- BaAg$_2$Se$_2$ (I4/mmm, no. 139): PET-OMAD-S (machine-learned potential) G$_{Hill}$ 21.23 GPa, isotropic Young's modulus in the Voigt–Reuss–Hill (VRH) scheme 56.22 GPa, elastic constant C$_{11}$ 87.88 GPa, elastic constant C$_{12}$ 33.74 GPa, elastic constant C$_{13}$ 37.78 GPa, elastic constant C$_{33}$ 84.22 GPa
- Ba2LuVO6 (Fm-3m): PET-OMAD-S (machine-learned potential) G$_{Hill}$ 59.53 GPa, isotropic Young's modulus in the Voigt–Reuss–Hill (VRH) scheme 157.1 GPa, elastic constant C$_{11}$ 238.5 GPa, elastic constant C$_{12}$ 98.50 GPa, elastic constant C$_{44}$ 53.43 GPa, Poisson's ratio ν$_H$ in the Hill approximation 0.320
- Hf$_2$Ni$_2$Sn (Cmmm, no. 65): PET-OMat-S (machine-learned potential) G$_{Hill}$ 62.26 GPa, isotropic Young's modulus in the Voigt–Reuss–Hill (VRH) scheme 160.3 GPa, Poisson's ratio ν$_H$ in the Hill approximation 0.287, isotropic aggregate V$_P$ 4.299 km/s, isotropic aggregate V$_S$ 2.348 km/s, Debye temperature from elastic constants 300.6 K
- NbW$_4$Mo (P3m1, no. 156): PBEsol G$_{Hill}$ 135.2 GPa, isotropic Young's modulus in the Voigt–Reuss–Hill (VRH) scheme 351.4 GPa, elastic constant C$_{11}$ 465.7 GPa, elastic constant C$_{12}$ 197.6 GPa, elastic constant C$_{13}$ 210.6 GPa, elastic constant C$_{33}$ 453.2 GPa
- Cu2In2STe2Se (P1): PBEsol G$_{Hill}$ 22.45 GPa, isotropic Young's modulus in the Voigt–Reuss–Hill (VRH) scheme 59.75 GPa, maximum phonon frequency at Γ (simulation cell) 293.5 1/cm, mixing enthalpy with respect to C2 Cu$_2$In$_2$SSe$_3$ and C2 Cu$_2$In$_2$STe$_3$ 2.379 meV/atom, Poisson's ratio ν$_H$ in the Hill approximation 0.331, isotropic aggregate V$_P$ 3.903 km/s
- PbMgSnSe$_3$ (Imm2, no. 44): PBEsol G$_{Hill}$ 26.95 GPa, isotropic Young's modulus in the Voigt–Reuss–Hill (VRH) scheme 69.75 GPa, Poisson's ratio ν$_H$ in the Hill approximation 0.294, isotropic aggregate V$_P$ 3.791 km/s, isotropic aggregate V$_S$ 2.048 km/s
- CaGeBr$_4$ (C2/m, no. 12): rVV10 G$_{Hill}$ 9.70 GPa, isotropic Young's modulus in the Voigt–Reuss–Hill (VRH) scheme 24.98 GPa, Poisson's ratio ν$_H$ in the Hill approximation 0.288
- ordered Mo$_{0.5}$W$_{0.5}$Te$_2$ (P$\bar{6}$m2, no. 187), 1 + 1 superlattice: rVV10 G$_{Hill}$ 27.70 GPa, isotropic Young's modulus in the Voigt–Reuss–Hill (VRH) scheme 67.67 GPa, maximum phonon frequency at Γ (simulation cell) 271.4 1/cm, Poisson's ratio ν$_H$ in the Hill approximation 0.222